* V6MoWMn8 (space group Fmmm): DFT-PBEsol DOS within ~0.4 eV of EF 0.790 states/eV per atom, mixing enthalpy with respect to Pmmm V3WMn4 and Pmmm V3MoMn4 0.283 meV/atom
* monoclinic Sn2Ge2SeTe3 (space group Cm): DFT-PBEsol K0 42 GPa
* Cd2SnO4 (space group Pbam), Au substituting for Sn, 1 in 4: PBEsol+U (remark: doubtful) total spin moment per cell 0.438 μB, highest spin moment of any atom 0.156 μB
* MnCo4Ga3 (space group R-3m), neutral Co vacancy (8-fold site), 32-atom cell, from the pure elements: MACE-MPA-0 (machine-learned potential) formation enthalpy 0.7 eV